First-principles data

Compound, Space group, System, Functional, Remark, Result, observed
ScSbSe₃, "P2₁/m, #11", -, r²SCAN, -, volume 28.4 Å³ per atom, -
CsGeTeS₂, "P1, #1", -, GGA-PBEsol, -, volume 33.5 Å³ per atom, -
CsLiAg2Te2, P-3m1, -, r2SCAN+D3(BJ), -, formation energy -0.70 eV per atom, -
MgAuCsTe₂, "Cmme, #67", (010)-plane biaxial strain: -1.5%, HSE, -, longest distance from Te to its first shell of neighbours 2.826 Å; strain normal to the (010) plane 1.206 %, -
Cd₅Mg₂STe₆, "R3m, #160", (0001)-plane biaxial strain: +1.2%, HSE, without LO-TO splitting, highest zone-center phonon 359 cm⁻¹, -
niobium(IV) sulfide, "R-3m, #166", -, r2SCAN+D3(BJ), -, lattice constant a 3.370 Å; lattice constant c 18.13 Å; density 4.386 g/cm³; mean distance to the nearest neighbour 2.473 Å; mean distance from Nb to its 6 nearest neighbours 2.473 Å, "NbS2 (rhombohedral, R3m): density 4.4 g/cm³ (298 K)"
Ag3TiF7, R3m, +1% uniaxial strain along [11-20], r2SCAN+rVV10, -, calculated band gap 1.88 eV, -
rock salt yttrium(III) nitride, "Fm-3m, #225", +1.5% strain applied along the [001] axis, r²SCAN, without LO-TO splitting, highest zone-center phonon 217 cm⁻¹, -
CuNaO, "I4/mmm, #139", -, r²SCAN, -, lowest optical phonon at the zone centre (negative if imaginary) 74.45 cm⁻¹; mean lattice thermal conductivity at 300 K 5.165 W/(m K); lattice thermal conductivity across the c axis at 300 K 5.200 W/(m K); lattice thermal conductivity along the c axis at 300 K 5.093 W/(m K); mean lattice thermal conductivity at 300 K with a single isotope of each element 5.207 W/(m K), -
WNbSiC₃, "P3m1, #156", (10-10)-plane biaxial strain: +1.6%, r2SCAN-L, -, "density of states within about 0.2 eV of the Fermi level 0.449 states/eV per atom; energy relative to the unstrained cell 8.248 meV/atom; mean in-plane stress, positive in tension 6.780 GPa", -
InCuMgTe₂S, "Cm, #8", -, GGA-PBEsol, -, shear modulus (Hill average) 17.89 GPa; Young's modulus (Hill average) 48.01 GPa; highest zone-centre vibration of the computed cell 325.5 cm⁻¹; energy of mixing from MgCuInTe3 and MgCuInS3 in the Cm structure 33.85 meV/atom; Poisson's ratio (Hill average) 0.342; longitudinal speed of sound in a polycrystal 3.879 km/s, -
zirconium tungstate, "P-3m1, #164", -, rVV10, doubtful: it relaxed to a cell whose proportions differ from the given one's by over 8%, elastic constant C11 85.62 GPa; elastic constant C12 105.3 GPa; elastic constant C13 25.85 GPa; elastic constant C33 12.14 GPa; highest zone-centre vibration of the computed cell 1002 cm⁻¹, -
AuSn2, R-3m, +2.25% shear strain between [11-20] and [0001], HSE, -, density of states within about 0.2 eV of the Fermi level 0.477 states/eV per atom; mean Fermi velocity 10.46 10⁵ m/s, -
Hf₂Cl₄IBr₃, "P1, #1", -, rVV10, -, volume 31.1 Å³ per atom, -
PbCs₂Br₆, "Fm-3m, #225", constrained to the Cs₂TiBr₆ lattice, HSE, -, mean distance to the nearest neighbour 2.958 Å; mean distance from the Pb site to its 6 nearest neighbours 2.696 Å, -
NbWSSe3, P3m1, -, HSE06+D3(BJ), -, volume 19.1 Å³ per atom, -